hydrogen interstitial (H_i) in amorphous In-W oxide with In:W = 14:1, site-averaged / DFT-r2SCAN (remark: a learned potential made the glass; not checked against measurements; leaves out levels buried in the valence band, so may be too shallow; some of its traps are shallow in r2SCAN, and may ionise in a larger cell) / EKS − E_CBM of the filled defect level, charge -1, hydroxyl plus two trapped electrons: -0.14 eV
tetragonal TiSrO3 in I4/mcm, Au dopant on a Ti site, total magnetic moment 0 μB for q = +1 and 1 μB for q = 0 / DFT-HSE06 (remark: one charge is never the lowest (negative U); depends on the cell's size; may include a distortion of the host itself) / ΔQ (+1/0): 2.69 amu^½ Å / max. atomic displacement, +1/0: 0.23 Å
Si0.5Ge0.5(100)-(2×1), with one Cl on each dimer atom, etch step (*Ge)2SiCl2 → the surface without it + SiCl2(g) (SiCl2 leaving; once the site has reacted with 1 HCl), at the Si that starts bonded to Cl at 2.05, Cl at 2.07, Ge at 2.40 and Ge at 2.41 Å, whose 2.41 Å bond breaks, whose 2.40 Å bond breaks, 1.22 nm² cell / r²SCAN+rVV10 (remark: this method missed its lab check on barriers; includes the strain of a crowded layer; one random arrangement of the alloy; the saddle may be that of another motion) / activation energy Ea: 1.79 eV / activation barrier in the backward direction from an intermediate: 0.05 eV / largest forward energy span between any two states of the reaction profile, including desorption: 2.52 eV
Si–O bond cleavage in Si(OSiH3)(OH)2-OSiH3 (a cluster model of SiO2) by H3PO4 in aqueous solution, extra explicit waters: 4, etchant: 1 M, mechanism: associative / ωB97M-V/SMD//B3LYP-D4 (remark: this method missed its lab check) / ΔG of the reactant complex vs. separated reactants (25 °C): 18.5 kJ/mol / activation free energy from the separated reactants to the first transition state (Si–O bond formation) at 25 °C: 54.3 kJ/mol / Gibbs free energy of the first intermediate (adduct) relative to the separated reactants at 25 °C: 52.4 kJ/mol / second-intermediate free energy referenced to the free reactants (adduct, 25 °C): 67.8 kJ/mol / relative Gibbs energy of the post-reaction complex (25 °C, separated reactants as zero): 30.3 kJ/mol
amorphous phase of In-Ga-Zn-O with 1:3:6 cation stoichiometry, O atom (bonded to 1 Ga and 2 Zn; 3.44 Å from the defect) at interstitial H (charge -1; as H on metal; nearest metals Zn at 1.7 Å, Ga at 1.7 Å, Zn at 2.5 Å, Zn at 2.9 Å and Zn at 3.1 Å) / LAK on r²SCAN geometries (remark: such values missed their lab check; a learned potential made the glass; usually not the lowest form at this charge; the sign means little, as η is near 1) / ¹⁷O quadrupolar coupling constant C_Q: 2.52 MHz
F on O's site in amorphous Ga-Zn oxide (Ga:Zn = 2:1), mean over sites / DFT-HSE06 (remark: a learned potential made the glass; not checked against measurements) / energy change on filling the oxygen vacancy from ½F2 (charge 0 before and +1 after, Fermi level at the conduction band edge, negative if favourable): -3.90 eV / energy change on filling the oxygen vacancy from ½F2 (charge +2 before and +1 after, Fermi level at the conduction band edge, negative if favourable): -4.85 eV
4H-SiC, P dopant on a C site complexed with a Be dopant on a Si site, energetically preferred configuration in each charge state / DFT-HSE06 (remark: it may have changed its form; not checked against measurements) / CTL (0/-1) referenced to the valence band edge, +2% in-plane biaxial strain on (001): 0.604 eV
the aqueous cleavage of the Si-O bond of SiF-O at a corner of the prism Si6O9, on the edge between its two triangles, whose other corners bear H (a cluster model of SiO2) by H3PO4, 3 further explicit waters, etchant at 1 mol/L, associative path / PBE0-D3(BJ)/SMD//B3LYP-D4 (remark: this method missed its lab check) / ΔG of the reactant complex vs. separated reactants (25 °C): 25.8 kJ/mol / activation free energy from the separated reactants to the first transition state (Si–O bond formation) at 25 °C: 46.5 kJ/mol / Gibbs free energy of the first intermediate (adduct) relative to the separated reactants at 25 °C: 34.0 kJ/mol / Gibbs free energy ΔG at 25 °C of the second transition state, in which the Si–O bond forms and hydrogen is transferred, referenced to infinitely separated reactants: 50.0 kJ/mol / second-intermediate free energy referenced to the free reactants (adduct, 25 °C): 50.1 kJ/mol / free energy of adduct intermediate IM3 with respect to the isolated reactants at 25 °C: 67.7 kJ/mol
reaction Mo((CH3)3CN)2Cl2* + Zn* → Mo((CH3)3CN)2Cl* + ZnCl* on Mo(110) precovered with 14.3 Zn per nm², surface cell area 1.75 nm² / optB88-vdW//rev-vdW-DF2 (remark: the same calculation in rev-vdW-DF2 missed its lab check on clean surfaces' barriers; the clean surface was searched harder than the layer) / TS energy shift, covered minus clean surface, gas-referenced: 4.01 eV
MoP in P-6m2, chlorine trapped by the molybdenum vacancy, Cl coordinated by 2 Mo and 6 P, vacancy formation energy included, Cl from HCl releasing H2, removed Mo referenced to elemental Mo / RPBE on rescaled r²SCAN geometries (remark: not checked against measurements) / energy of solution ΔE_sol (ZPE not included): 6.16 eV / ΔE_sol (with r2SCAN ZPE correction): 6.17 eV
aminated m-HfO2(001) (3.8 μ-NH2 nm⁻², 3.8 μ-OH nm⁻²), surface Hf atom (bonded to 6 O, and to F of the adsorbate; 1.6 Å below the adsorbate-free surface's top heavy atom) beside reacted WF6 (split into F5H2NW (with NH2 from the slab, on Hf and O) and F (on Hf)), surface coverage 0.95 nm⁻² / r²SCAN ΔSCF on r²SCAN+rVV10 geometries (remark: its lab check passed, but had no case like this; the surface is metastable, as it has a lower form; its calibration, in a metal, may not carry over; other products may be lower; less sure for a transition metal in a compound) / binding energy Eb of the hafnium 4f7/2 level with respect to the vacuum level of the surface without adsorbates (calibrated to one measured line): 21.24 eV
gaseous GeF2I2, name: difluorodiiodogermane / binary-encounter-Bethe (BEB) theory on G0W0 levels//ωB97X-D3(BJ) (remark: not checked against measurements) / electron energy at the ionization cross section maximum: 68 eV
bare (10-10) β-Si3N4, S atom (bonded to H and C, and to Si of the surface) of intact adsorbed EtSH, surface coverage 0.76 nm⁻² / PBEsol ΔSCF on r²SCAN+rVV10 geometries (remark: its lab check passed, but had no case like this) / binding energy Eb of the sulfur 2p3/2 level with respect to the vacuum level of the surface without adsorbates (calibrated to one measured line): 171.15 eV
platinum thermal ALD on the Pt(111) surface by alternating Pt(CH3)2(CO)2 and O2 pulses, doses: 10 Pa for 2 s then 100 Pa for 10 s, with 5 s purges / a mean-field microkinetic model on optB88-vdW//rev-vdW-DF2 (worse than guessing on published processes) (remark: this model missed its lab check; the model has no sink for the precursor's carbon, so any that stays limits growth; saturation is unsure, as dense layers rebuild the surface) / ALD window start temperature (temperature scan 50 to 400 °C): 225 °C
Nb2N in P-31m, Au diffusion via vacancies, occupying the Nb lattice site, associated with a missing Nb atom / RPBE on r²SCAN geometries (remark: the same calculation in r2SCAN missed its lab check) / diffusion activation energy at constant vacancy concentration: 2.75 eV
AlSb in F-43m, V_Sb defect at the 30° Shockley partial with Sb core, Burgers vector 1/6⟨112⟩, line along ⟨110⟩, glide plane (111), core structure: glide set, with its core atoms paired along the line, one defect per 17.5 Å of line / dielectric-dependent r²SCAN hybrid on r²SCAN geometries (remark: the same calculation in r2SCAN missed its lab check in Si; includes the potential of a charged line, which depends on the cell) / defect–dislocation interaction energy at defect charge q = -1, with attraction counted as positive: 1.87 eV